Calculated properties

When atomic Cl adsorbed on Si-terminated CoSi2(111) precovered with 6.3 I per nm² (1.12 nm² cell) is calculated with rev-vdW-DF2 (remark: the layer has a lower arrangement that the search missed), the net Bader charge on the adsorbate is -0.66 e, the work function change on adsorption is 0.23 eV and the highest harmonic wavenumber of the adsorbate is 287 cm-1.

We ran r²SCAN+rVV10 on Ti(NMe2)4 adsorbed on Ge(100)-(2×1), with one OH and one H on each dimer, and every OH on the same side of the row (coverage 0.78 per nm², intact) (remark: at best metastable, as a reacted form is lower in r2SCAN+rVV10) and found that its net Bader charge on the adsorbate is 0.19 e and its vacuum level shift on adsorption is -0.51 eV.

When Ir(hfac)(CO)2 adsorbed on Ir(211) precovered with 2.2 Si per nm² (1.82 nm² cell, hfac: hexafluoroacetylacetonate) is calculated with rev-vdW-DF2, the net Bader charge on the adsorbate is -1.38 e, the work function change on adsorption is 0.15 eV and the highest harmonic wavenumber of the adsorbate is 3070 cm-1.

We ran r²SCAN+rVV10 on MoO2Cl2 on the hydrogen-terminated diamond (111) surface (one H per top-layer C atom) (coverage 1.14 per nm², intact) (remark: the gap nearly closes, so it's sensitive to the cell and method) and found that its net Bader charge on the adsorbate is -0.13 e and its vacuum level shift on adsorption is 0.71 eV.

We ran rev-vdW-DF2 on Al(CH3)2 on Cl-precovered (8.8 nm⁻²) Al-terminated γ-TiAl(110) (1.37 nm² cell) (remark: the surface itself rearranges; the layer rearranges into a lower form than its reference; the search may have missed a lower arrangement of the layer; may include a further rebuilding of the surface; the layer is metastable) and found that its net Bader charge on the adsorbate is 0.85 e, its work function change on adsorption is -0.10 eV and its highest harmonic wavenumber of the adsorbate is 3019 cm-1.

We ran rev-vdW-DF2 on CH3CCH_ad on the NiAl(110) facet terminated by both Al and Ni and already bearing Al(CH3) at a surface density of 5.3 nm⁻² (0.94 nm² cell) and found that its net Bader charge on the adsorbate is -1.55 e, its work function change on adsorption is -0.21 eV and its highest harmonic wavenumber of the adsorbate is 3002 cm-1.

When HCOO adsorbed on CH2CHCH2-precovered Mo(321) with 2.7 CH2CHCH2 per nm² (1.11 nm² cell) is calculated with rev-vdW-DF2, the net Bader charge on the adsorbate is -0.73 e, the work function change on adsorption is -0.09 eV and the highest harmonic wavenumber of the adsorbate is 2952 cm-1.

We ran rev-vdW-DF2 on Cu(hfac)(vtms) adsorbed on Al-terminated θ-CuAl2(001) precovered with 5.5 C2H5 per nm² (1.83 nm² cell, hfac: hexafluoroacetylacetonate, vtms: vinyltrimethylsilane, SiC5H12) (remark: the surface itself rearranges; it may split as it lands) and found that its net Bader charge on the adsorbate is -0.03 e, its work function change on adsorption is 0.03 eV and its highest harmonic wavenumber of the adsorbate is 3147 cm-1.